Calculated properties

Within rVV10, a neutral Pt vacancy (site 3 of 4) in Pt4S2Se5Te (P3m1) (36-atom cell) is found to have a DOS near E_F (about ±0.4 eV) of 0.397 states/eV per atom.